Simulation summary

Crystal	Space group	System	Method	Remark	Magnetic moment [μB/atom]
LiFeSn$_2$O$_6$	C2/c	-	r²SCAN+rVV10	not the ground state	0.50
Ti$_2$V$_2$Mn(110)	I4/mmm	6.4 Å slab	r²SCAN+rVV10	doubtful	0.43
Co2AlSi	Fm-3m	(110) surface, 5.9 Å film	r²SCAN	-	0.33
MnRh$_6$Al$_5$	Cmmm	-	HSE06	-	0.40
GdMn$_2$Si$_2$(100)	I4/mmm	7.7 Å slab	SOGGA	-	2.21
UCuPO(100)	P4/nmm	7.4 Å slab	rVV10	-	0.51
MgLa$_2$VO$_6$(11$\bar{2}$0)	R$\bar{3}$	11.1 Å slab	HISS	-	0.10
intermetallic CePd2Al3In5	Cm, no. 8	-	MGGAC	-	0.10